Task: estimate the MS1 result for a (11-20)-oriented CsO3Br surface (space group R3m, rhombohedral) (16.1 Å slab) (remark: doubtful: it includes the strain energy of another functional's geometry).
Answer: γ_surf 0.15 J/m²